α-cristobalite SiO2(101) slab terminated by 4.9 single Si–OH groups per nm² of surface, etch step (*O)2ZrF2 + HCl(g) → (*O)ZrClF2···*OH (HCl adding across the Zr-O back bond; once the site has reacted with 1 HF; Zr in place of the reacting Si atom; the site also has a dative bond to *OH), simulation box with 1.63 nm² in-plane area by transition-state theory on r2SCAN+rVV10 (remark: this method missed its lab check on barriers) => log10 of the reaction rate per free site in s⁻¹ from the gas phase at 1 Torr and 600 °C 4.3, log10 of the rate constant in s⁻¹ for reaction from the adsorbed state at 25 °C 10.3, log10 of the rate constant in s⁻¹ for reaction from the adsorbed state at 250 °C 11.3, log10 of the rate constant in s⁻¹ for reaction from the adsorbed state at 600 °C 11.8
H-covered Si(001)-2×1, strained by +3.0% in its plane, reaction Ge2H6(g) + H* → GeH3* + GeH4(g) (exchange with a surface group; the molecule's Ge atom gives one of its own H atoms to the leaving group, and takes the surface's) at a surface Si atom, 2.51 nm² cell by transition-state theory on ωB97M-V//r2SCAN+rVV10 with a CCSD(T) cluster correction (remark: not checked against measurements) => log10 of the reaction rate per free site in s⁻¹ from the gas at 1 Torr and 400 °C -7.0, log10 of the reaction rate per free site in s⁻¹ from the gas at 1 Torr and 600 °C -4.6, log10 of the reaction rate per free site in s⁻¹ from the gas at 1 Torr and 800 °C -3.0, log10 of the reaction rate per free site in s⁻¹ from the gas at 1 Torr and 1000 °C -1.9, log10 of the rate constant in s⁻¹ from the adsorbed state at 400 °C 0.3, log10 of the rate constant in s⁻¹ from the adsorbed state at 600 °C 3.4